Within optB86b-vdW, TiIr (Cmmm) is found to have a frequency of the lowest Γ-point optical mode (negative values denote imaginary frequencies) of 97.78 1/cm. Within DFT (r2SCAN), TiPt5P (P4/mmm) (shear strain of +2.25% between the [110] and [001] directions) is found to have a frequency of the lowest Γ-point optical mode (negative values denote imaginary frequencies) of 69.44 1/cm. Within PET-OMat-S (machine-learned potential), V5Cr (P4/mmm) is found to have a frequency of the lowest Γ-point optical mode (negative values denote imaginary frequencies) of 46.53 1/cm. monoclinic aluminum orthoniobate (+2% biaxial (001) strain at constant perpendicular cell length) was studied in DFT (r2SCAN), where its frequency of the lowest Γ-point optical mode (negative values denote imaginary frequencies) equals 113.7 1/cm, its ε∞ (isotropic average) equals 3.911 and its direction-averaged n(0) equals 1.978. Within DFT-PBEsol, Cd4SnSe2Te3 (R3m) is found to have a frequency of the lowest Γ-point optical mode (negative values denote imaginary frequencies) of 34.41 1/cm. Within DFT (r2SCAN), Nb3VP4 (P3m1) is found to have a frequency of the lowest Γ-point optical mode (negative values denote imaginary frequencies) of 117.0 1/cm. Within DFT-PBEsol, La2PdZnAs2O2 (P-4m2) is found to have a frequency of the lowest Γ-point optical mode (negative values denote imaginary frequencies) of 61.63 1/cm. Cd2OSe (P3m1) (P = 1 GPa) was studied in DFT-PBEsol, where its frequency of the lowest Γ-point optical mode (negative values denote imaginary frequencies) equals 29.09 1/cm. cubic perovskite CsYbCl3 (Pm-3m) (uniaxial [110] strain of +1.6%) was studied in SG4, where its frequency of the lowest Γ-point optical mode (negative values denote imaginary frequencies) equals 38.87 1/cm, its ε∞ (isotropic average) equals 2.856 and its direction-averaged n(0) equals 1.690. Ge3Te4 (R-3m) (same cell size and shape as Sn3Te4) was studied in rVV10, where its frequency of the lowest Γ-point optical mode (negative values denote imaginary frequencies) equals -49.04 1/cm. Ag2VAsO6 (P-1) was studied in DFT (r2SCAN), where its frequency of the lowest Γ-point optical mode (negative values denote imaginary frequencies) equals 26.12 1/cm, its ε∞ (isotropic average) equals 4.761 and its direction-averaged n(0) equals 2.182. CaSr3S4 (P4/mmm) was studied in DFT-PBEsol, where its frequency of the lowest Γ-point optical mode (negative values denote imaginary frequencies) equals 62.80 1/cm, its ε∞ (isotropic average) equals 4.950, its mean linear thermal expansivity at 300 K equals 13.77 ppm/K, its in-plane (⊥ c) coefficient of linear thermal expansion at 300 K equals 14.43 ppm/K, its CTE ∥ c at 300 K equals 12.45 ppm/K and its Grüneisen γ(300 K) equals 1.490. In5NP2As2 (R3m) (P = 3 GPa) was studied in DFT-PBEsol, where its frequency of the lowest Γ-point optical mode (negative values denote imaginary frequencies) equals 27.59 1/cm. ScZnAsO (R-3m) was studied in DFT-PBEsol, where its frequency of the lowest Γ-point optical mode (negative values denote imaginary frequencies) equals 78.15 1/cm. Hg3GeS4 (P1) was studied in rVV10, where its frequency of the lowest Γ-point optical mode (negative values denote imaginary frequencies) equals 27.61 1/cm. In3Ga2B2As7 (R3m) was studied in GFN1-xTB (tight binding), where its frequency of the lowest Γ-point optical mode (negative values denote imaginary frequencies) equals -46.80 1/cm. Zr6Zn2P (P-62m) was studied in PET-MAD-S 1.6 (machine-learned potential), where its frequency of the lowest Γ-point optical mode (negative values denote imaginary frequencies) equals 75.43 1/cm. Within DFT (r2SCAN), MgLu2CoO6 (R-3) is found to have a frequency of the lowest Γ-point optical mode (negative values denote imaginary frequencies) of 90.96 1/cm. Al2In2PAsSb2 (Cm) (uniaxial [100] strain of -1.5%, laterally clamped) was studied in DFT-PBEsol, where its frequency of the lowest Γ-point optical mode (negative values denote imaginary frequencies) equals 31.91 1/cm. Within MACE-MPA-0 (machine-learned potential), Rb2MgSiTe4 (I-42m) is found to have a frequency of the lowest Γ-point optical mode (negative values denote imaginary frequencies) of 15.44 1/cm. Ir2Cu2Pt (C2/m) was studied in DFT-PBEsol (remark: doubtful: it relaxed to a cell whose proportions differ from the given one's by over 8%), where its frequency of the lowest Γ-point optical mode (negative values denote imaginary frequencies) equals 48.23 1/cm. Within PET-OMat-S (machine-learned potential), CdAlPSe (R3m) is found to have a frequency of the lowest Γ-point optical mode (negative values denote imaginary frequencies) of 63.23 1/cm, a Tr(κL)/3 at 300 K of 11.00 W/mK, a 300 K lattice thermal conductivity (LTC) transverse to the c axis of 11.76 W/mK, a κL along the c axis at 300 K of 9.482 W/mK and a mean κ_lat of the monoisotopic crystal at T = 300 K of 11.43 W/mK. Within GFN1-xTB (tight binding), Ga4P2AsSb (P3m1) is found to have a frequency of the lowest Γ-point optical mode (negative values denote imaginary frequencies) of 31.00 1/cm. Within DFT-PBEsol, Ca2V2O7 (P-1) is found to have a frequency of the lowest Γ-point optical mode (negative values denote imaginary frequencies) of 62.69 1/cm, an ε∞ (isotropic average) of 4.077 and a direction-averaged n(0) of 2.019.